GGA-PBE run on LaCoSb (P63/mmc) finished: largest spin moment on one atom = 0.830 μB